r2SCAN run on Y2GaP (Cmcm) finished: plasma frequency = 2.9 eV, v_F,rms = 0.43 ×10⁶ m/s, Allen–Dynes logarithmically averaged phonon energy = 16 meV, α²F(ω)/ω-weighted RMS phonon energy = 19 meV, λ⟨ω²⟩ = 110 meV², λ-weighted median phonon energy = 17 meV
r2SCAN run on BaAuSn3 (I4mm) finished: Drude plasma frequency in the a direction = 5.3 eV, ħω_p,c = 2.1 eV
r2SCAN run on Tb3SiBr3 (I4132) finished: plasma frequency = 1.9 eV, v_F,rms = 0.35 ×10⁶ m/s, Allen–Dynes logarithmically averaged phonon energy = 11 meV, α²F(ω)/ω-weighted RMS phonon energy = 16 meV, λ⟨ω²⟩ = 67 meV², λ-weighted median phonon energy = 10 meV
r2SCAN run on Ti4AuInN2 (titanium gold indium nitride) (P-6m2) finished: Drude plasma frequency in the a direction = 3.6 eV, ħω_p,c = 2.5 eV
r2SCAN run on A15 Zr3Au (Pm-3n) finished: plasma frequency = 3.7 eV, v_F,rms = 0.34 ×10⁶ m/s, Allen–Dynes logarithmically averaged phonon energy = 14 meV, α²F(ω)/ω-weighted RMS phonon energy = 16 meV, λ⟨ω²⟩ = 170 meV², λ-weighted median phonon energy = 15 meV
r2SCAN run on intermetallic Sc4NbRu5 (P4/mmm) finished: Drude plasma frequency in the a direction = 6.2 eV, ħω_p,c = 4.8 eV
r2SCAN run on intermetallic Ca2Pd2Ag (Immm) finished: plasma frequency = 4.8 eV, v_F,rms = 0.80 ×10⁶ m/s, D(E_F) including both spins = 0.30 per eV per atom, electron-phonon coupling strength = 0.15, transport EPC parameter = 0.14, energy below which phonons contribute 50% of the transport coupling constant λ_tr = 9.7 meV
PBEsol run on Pd5Se4 (palladium selenide) (P21/c) finished: plasma frequency = 2.8 eV, v_F,rms = 0.38 ×10⁶ m/s, Allen–Dynes logarithmically averaged phonon energy = 13 meV, α²F(ω)/ω-weighted RMS phonon energy = 16 meV, λ⟨ω²⟩ = 70 meV², λ-weighted median phonon energy = 12 meV
r2SCAN run on intermetallic CaPdCd (Pnma) finished: plasma frequency = 4.8 eV, v_F,rms = 0.69 ×10⁶ m/s, Allen–Dynes logarithmically averaged phonon energy = 11 meV, α²F(ω)/ω-weighted RMS phonon energy = 14 meV, λ⟨ω²⟩ = 39 meV², λ-weighted median phonon energy = 11 meV
PBEsol run on ZrTi4N6 (zirconium titanium nitride) (Cmcm) finished: plasma frequency = 3.2 eV, v_F,rms = 0.33 ×10⁶ m/s, Allen–Dynes logarithmically averaged phonon energy = 33 meV, α²F(ω)/ω-weighted RMS phonon energy = 42 meV, λ⟨ω²⟩ = 1400 meV², λ-weighted median phonon energy = 33 meV
PBEsol with spin–orbit coupling run on D022 TaPd3 finished: Drude plasma frequency in the a direction = 4.6 eV, ħω_p,c = 3.9 eV
PBEsol with spin–orbit coupling run on Sr2NiCuSb2 (strontium nickel copper antimonide) (P-6m2) finished: Drude plasma frequency in the a direction = 3.8 eV, ħω_p,c = 0.68 eV
PBEsol with spin–orbit coupling run on intermetallic LaRhIr (Imma) finished: plasma frequency = 2.5 eV, v_F,rms = 0.29 ×10⁶ m/s, Allen–Dynes logarithmically averaged phonon energy = 12 meV, α²F(ω)/ω-weighted RMS phonon energy = 14 meV, λ⟨ω²⟩ = 70 meV², λ-weighted median phonon energy = 12 meV
r2SCAN run on Ni6BP2 (P-62m) finished: plasma frequency = 3.8 eV, v_F,rms = 0.51 ×10⁶ m/s, Allen–Dynes logarithmically averaged phonon energy = 21 meV, α²F(ω)/ω-weighted RMS phonon energy = 29 meV, λ⟨ω²⟩ = 130 meV², λ-weighted median phonon energy = 22 meV
r2SCAN run on Zr2Si (I4/mcm) finished: plasma frequency = 3.5 eV, v_F,rms = 0.46 ×10⁶ m/s, Allen–Dynes logarithmically averaged phonon energy = 22 meV, α²F(ω)/ω-weighted RMS phonon energy = 24 meV, λ⟨ω²⟩ = 130 meV², λ-weighted median phonon energy = 21 meV
r2SCAN run on intermetallic Nd3Ga (Pm-3m) finished: plasma frequency = 4.1 eV, v_F,rms = 0.37 ×10⁶ m/s, D(E_F) including both spins = 1.36 per eV per atom, electron-phonon coupling strength = 1.97, transport EPC parameter = 1.91, energy below which phonons contribute 50% of the transport coupling constant λ_tr = 6.7 meV
PBEsol with spin–orbit coupling run on BaPdSb2 (Cmcm) finished: Drude plasma frequency in the a direction = 3.6 eV, ω_p (E ∥ b) = 2.0 eV, ħω_p,c = 4.1 eV
PBEsol with spin–orbit coupling run on Ir2ZnB2 (I4/mmm) finished: Drude plasma frequency in the a direction = 2.9 eV, ħω_p,c = 1.1 eV
r2SCAN run on CaNi3Ga2 (P6/mmm) finished: plasma frequency = 4.9 eV, v_F,rms = 0.69 ×10⁶ m/s, Allen–Dynes logarithmically averaged phonon energy = 15 meV, α²F(ω)/ω-weighted RMS phonon energy = 18 meV, λ⟨ω²⟩ = 74 meV², λ-weighted median phonon energy = 16 meV
r2SCAN run on intermetallic TmNi4In (F-43m) finished: plasma frequency = 3.5 eV, v_F,rms = 0.30 ×10⁶ m/s, Allen–Dynes logarithmically averaged phonon energy = 17 meV, α²F(ω)/ω-weighted RMS phonon energy = 20 meV, λ⟨ω²⟩ = 90 meV², λ-weighted median phonon energy = 16 meV
r2SCAN run on alpha-diplatinum silicide finished: plasma frequency = 7.4 eV, v_F,rms = 1.17 ×10⁶ m/s, D(E_F) including both spins = 0.24 per eV per atom, electron-phonon coupling strength = 0.26, transport EPC parameter = 0.23, energy below which phonons contribute 50% of the transport coupling constant λ_tr = 10 meV
r2SCAN run on CaMg5Ga2 (Immm) finished: plasma frequency = 4.7 eV, v_F,rms = 0.74 ×10⁶ m/s, D(E_F) including both spins = 0.35 per eV per atom, electron-phonon coupling strength = 0.31, transport EPC parameter = 0.30, energy below which phonons contribute 50% of the transport coupling constant λ_tr = 17 meV
r2SCAN run on ScRu3C (scandium ruthenium carbide) (Pm-3m) finished: plasma frequency = 4.4 eV, v_F,rms = 0.48 ×10⁶ m/s, D(E_F) including both spins = 0.43 per eV per atom, electron-phonon coupling strength = 0.22, transport EPC parameter = 0.25, energy below which phonons contribute 50% of the transport coupling constant λ_tr = 19 meV
PBEsol with spin–orbit coupling run on intermetallic ThAu2 (P6/mmm) finished: Drude plasma frequency in the a direction = 4.2 eV, ħω_p,c = 5.0 eV